{"compound": "neutral He atom interacting with a neutral Be atom in vacuum", "system": "lowest state found, referenced to the free atoms", "method": "scalar-relativistic ωB97M-V", "remark": "not checked against measurements", "interaction energy (0.05 Å apart) [eV]": 1801.3, "interaction energy (0.07 Å apart) [eV]": 1173.2, "interaction energy (0.1 Å apart) [eV]": 724.0, "interaction energy (0.125 Å apart) [eV]": 527.4, "interaction energy (0.15 Å apart) [eV]": 403.5, "interaction energy (0.2 Å apart) [eV]": 260.1}
{"compound": "the aqueous conversion of [In(C5H7O2)(H2O)4]²⁺ (octahedral, singlet, ligand bound by 2 carbonyl O) to [In(C5H7O2)(H2O)5]²⁺ (pentagonal bipyramidal, singlet, ligand bound by 2 carbonyl O)", "system": "balanced by liquid water; ligand, in any protonation state: acetylacetonate", "method": "ωB97M-V/SMD//B3LYP-D4 with 12 explicit outer waters and a learned potential's vibrations", "remark": "not checked against measurements; unsure by about 10 kJ/mol", "standard Gibbs energy change at 25 °C [kJ/mol]": 24.0}
{"compound": "BaPtGe3", "space_group": "I4mm", "system": "r2SCAN structure", "method": "GGA-PBEsol", "mean Fermi velocity [×10⁵ m/s]": 7.72}
{"compound": "gas-phase dissociative ionization e⁻ + MoOCl(NEt2) → MoO(NEt2)⁺ (rearranged) + Cl + 2 e⁻", "method": "PBE0-D3(BJ)//ωB97X-D3(BJ)", "remark": "not checked against measurements; a ground state's spin is unsure", "thermochemical threshold energy at 0 K [eV]": 11.12}
{"compound": "NH2/NH-terminated β-Si3N4(0001) (6.0 NH2 nm⁻², 6.0 NH nm⁻²)", "system": "band of the symmetric N-H stretch of hydrogen-bonded NH2 bonded to N (one mode per cell) at the reacting site after the step N-MoF5* + N2H4 → N-MoF4(NHNH2)* + HF (earlier: MoF6 binds at N-H and loses F as HF; one surface proton had also moved), cell area 1.5 nm²", "method": "rev-vdW-DF2", "remark": "not checked against measurements; the product may have lower forms", "infrared intensity (per cell, field normal to the surface) [km/mol]": 8.5}
{"compound": "clean (001) surface of silicon with 2×1 periodicity", "system": "reaction PH3(g) → PH2* + H* (dissociative adsorption) at the two atoms of one dimer (bare Ge and bare Ge), 2.36 nm² surface cell", "method": "transition-state theory on RPBE//r2SCAN+rVV10", "remark": "r2SCAN+rVV10 missed its lab check on barriers", "log10 of the rate of crossing the barrier in s⁻¹ (from the gas at 1 Torr, per free site, 400 °C)": -1.0, "log10 of the rate of crossing the barrier in s⁻¹ (from the gas at 1 Torr, per free site, 600 °C)": -0.2, "log10 of the rate of crossing the barrier in s⁻¹ (from the gas at 1 Torr, per free site, 800 °C)": 0.4, "log10 of the rate of crossing the barrier in s⁻¹ (from the gas at 1 Torr, per free site, 1000 °C)": 0.8}
{"compound": "amorphous phase of In-Ga-Zn-O with 5:1:3 cation stoichiometry", "system": "Zn atom (neighbours O at 1.86, 1.88 and 2.05 Å; nearest metal Zn at 2.95 Å; 2.16 Å from the defect) at an O vacancy (charge +1; the missing O was bonded to 1 Ga and 2 Zn; nearest metals Ga at 1.8 Å, Zn at 2.0 Å, Zn at 2.2 Å, In at 2.9 Å and Ga at 3.4 Å)", "method": "HSE06 on r2SCAN geometries", "remark": "not checked against measurements; a learned potential made the glass; the isotropic part lacks core polarization; this form is never the stable one in HSE06", "isotropic ⁶⁷Zn hyperfine coupling [MHz]": 17.5, "principal ⁶⁷Zn hyperfine value (smallest in size) [MHz]": 13.4, "principal ⁶⁷Zn hyperfine value (middle in size) [MHz]": 16.3, "principal ⁶⁷Zn hyperfine value (largest in size) [MHz]": 22.7}
{"compound": "amorphous phase of In-Ga-Zn-O with 10:1:1 cation stoichiometry", "system": "O atom (neighbours In at 2.12 Å (which has 6 O), In at 2.19 Å (6 O), In at 2.20 Å (6 O)), sample 1, generated by quenching, no defect introduced, smeared by 1 eV, energy axis anchored to the peak position measured for ZnO", "method": "LAK with a full core hole on r2SCAN geometries", "remark": "such values missed their lab check; a learned potential made the glass", "onset of the O K-edge absorption (where the cross-section reaches 0.25 Mb) [eV]": 531.13, "centroid of the O K-edge absorption (over 528 to 548 eV) [eV]": 538.19, "peak energy of the O K-edge absorption (1st of 3 peaks) [eV]": 533.2, "peak energy of the O K-edge absorption (2nd of 3 peaks) [eV]": 537.0, "peak energy of the O K-edge absorption (3rd of 3 peaks) [eV]": 540.4}
{"compound": "bare Cu(111)", "system": "ordered monolayer of the phosphonic acid C12H27O3P (R-PO(OH)2 → RPO3H* + ½ H2, R = dodecyl), 3.64 molecules per nm², 1 per cell", "method": "optB88-vdW on rev-vdW-DF2 geometries", "remark": "not checked against measurements", "reaction energy per molecule (from the uncoated surface and the gas, negative if favourable) [eV]": -2.75}
{"compound": "amorphous In-Ga-Zn oxide (In:Ga:Zn = 2:1:2)", "system": "In atom (with a share of the trapped electrons; neighbours O at 2.17, 2.24, 2.24 and 2.30 Å; nearest metal Zn at 2.71 Å; 3.9 Å from the defect) at interstitial H (charge -1; as a hydroxyl; nearest metals In at 2.6 Å, Zn at 2.7 Å, In at 2.7 Å, In at 2.7 Å and In at 2.8 Å)", "method": "LAK ΔSCF on r2SCAN geometries", "remark": "not checked against measurements; a learned potential made the glass; it may ionize in a larger cell; metals trap two of the electrons, and in HSE06 such forms are almost never as stable as charge +1; includes a lasting rearrangement of the glass; without the cell's charged background, about 0.2 eV higher per unit of positive charge", "core-level In 3d binding-energy shift (relative to its element's mean in the defect-free film) [eV]": -0.84}
{"compound": "InGaZnO4 (amorphous, low density, 5.53 g/cm³)", "system": "O atom (bonded to 1 Ga and 2 Zn; 3.15 Å from the defect) at an O vacancy holding one H (charge +1; as H on metal; the missing O was bonded to 1 In, 1 Ga and 2 Zn; nearest metals Ga at 1.9 Å, Zn at 2.0 Å, In at 2.3 Å, Zn at 2.6 Å and Ga at 3.5 Å)", "method": "LAK on r2SCAN geometries", "remark": "such values missed their lab check; a learned potential made the glass", "quadrupole coupling C_Q of ¹⁷O [MHz]": 4.26}
{"compound": "GeH4 on the bare tantalum (110) surface", "system": "coverage 0.81 per nm², reacted: split into GeH (on Ta) and 3 × H (on Ta), 3 Ge-H bonds opened", "method": "r2SCAN+rVV10", "remark": "this method missed its lab check", "reactive adsorption energy from the gas (negative if exothermic) [eV]": -5.50}
{"compound": "GaN", "space_group": "#186", "system": "wurtzite, uniaxial tension along [2-1-10], all other stress components relaxed", "method": "r²SCAN", "distance between the Ga-N neighbours that the load stretches most (at 0% tensile strain) [Å]": 1.949, "distance between the Ga-N neighbours that the load stretches most (at 1% tensile strain) [Å]": 1.954, "distance between the Ga-N neighbours that the load stretches most (at 2.5% tensile strain) [Å]": 1.963, "distance between the Ga-N neighbours that the load stretches most (at 5% tensile strain) [Å]": 1.980, "distance between the Ga-N neighbours that the load stretches most (at 7.5% tensile strain) [Å]": 1.998, "distance between the Ga-N neighbours that the load stretches most (at 10% tensile strain) [Å]": 2.019}
{"compound": "gas-phase reaction SiMe3(OMe) + HF → SiMe2F(OMe) + CH4", "method": "PBE0-D3(BJ)", "reaction enthalpy at 298 K [kJ/mol]": -151.1, "reaction entropy at 298 K and 1 bar [J/(mol K)]": 2}
{"compound": "am-Ga2O3", "system": "Ga atom (bonded to 4 O; 2.36 Å from the defect) at interstitial H (charge -1; as a hydroxyl; nearest metals Ga at 2.4 Å, Ga at 2.4 Å, Ga at 2.8 Å, Ga at 3.0 Å and Ga at 3.3 Å)", "method": "r²SCAN", "remark": "not checked against measurements; a learned potential made the glass; metals trap two of the electrons, and in HSE06 such forms are almost never as stable as charge +1; includes a lasting rearrangement of the glass; without the cell's charged background, about 0.2 eV higher per unit of positive charge; with the core hole its sign may differ", "initial-state Ga 1s binding-energy shift (relative to its element's mean in the defect-free film) [eV]": 0.41, "initial-state Ga 1s binding-energy shift (relative to the same atom without the defect) [eV]": 0.05}
{"compound": "the (10-15)[1-210] symmetric tilt grain boundary in hcp Ru", "method": "GGA-PBEsol", "remark": "not checked against measurements", "work of separation [J/m²]": 4.94}
{"compound": "NbSi2", "space_group": "P6222", "system": "W on Si's site", "method": "PBEsol + defect scattering theory", "remark": "not checked against measurements", "residual resistivity in the dilute limit (averaged over directions) [μΩ cm per at.%]": 70.3}
{"compound": "gas-phase dissociative electron attachment e⁻ + (SiMe2OMe)2O → CH3Si(O)(CH3)OSi(CH3)2OCH3 + CH3⁻", "system": "parent molecule: 1,3-dimethoxytetramethyldisiloxane", "method": "r2SCAN-D4//ωB97X-D3(BJ)", "remark": "not checked against measurements", "thermochemical threshold energy at 0 K [eV]": 3.75}
{"compound": "Pd6P", "space_group": "#14", "method": "rev-vdW-DF2", "highest phonon frequency, without LO-TO splitting [cm-1]": 396, "zero-point energy [eV/atom]": 0.029, "vibrational entropy at 298 K per mole of formula units [J/(mol K)]": 254.0}
{"compound": "Ba-doped antipolar orthorhombic Pbca HfO2 with 3.12% Ba on the cation sites and 1.56% charge-compensating O vacancies on the O sites", "system": "coherent with the (111) plane of the polar phase at +1% biaxial strain, in its own most stable orientation, one SQS supercell (Hf31BaO63)", "method": "r²SCAN", "remark": "not checked against measurements", "energy relative to the polar Pca21 film [meV per formula unit]": -10.9}
{"compound": "gaseous Si(OSiH3)", "system": "name: (siloxo)silicon", "method": "ωB97X-D3(BJ)", "zero-point energy [eV]": 0.811, "lowest harmonic wavenumber [cm-1]": 71, "highest harmonic wavenumber [cm-1]": 2271}
{"compound": "amorphous Al2O3 with 7.2 OH/nm²", "system": "reaction O-H* + SiCl4 → O-SiCl3* + HCl, lateral cell area 1.11 nm², under 10 Pa of gas", "method": "transition-state theory on optB88-vdW//r2SCAN+rVV10", "remark": "not checked against measurements; one patch of a glass that a learned potential made; other bonds change too; the slab has a lower form", "Arrhenius activation energy of desorption of the gaseous product (250 °C) [eV]": 0.41, "log10 of the rate constant of desorption of the gaseous product in s⁻¹ (250 °C)": 11.1}
{"compound": "gadolinium and tantalum co-doped Hf0.5Zr0.5O2, monoclinic P21/c polymorph, 3.12% and 3.12% of cation sites respectively", "system": "zero pressure, one Hf15Zr15GdTaO64 SQS", "method": "GGA-PBEsol", "remark": "not checked against measurements", "energy relative to the polar Pca21 phase [meV per formula unit]": -52.0}
{"compound": "[Zn(C6H4N3)(H2O)5]⁺ cation in water", "system": "octahedral, singlet, ligand bound by 1 ring N; ligand, in any protonation state: benzotriazole", "method": "ωB97M-V/SMD//B3LYP-D4 with no outer waters", "intrinsic atomic orbital charge on Zn [e]": 1.56, "intrinsic atomic orbital charge on the benzotriazole ligand [e]": -0.77, "mean intrinsic atomic orbital charge per water ligand [e]": 0.04, "intrinsic atomic orbital charge on the most positive H [e]": 0.437}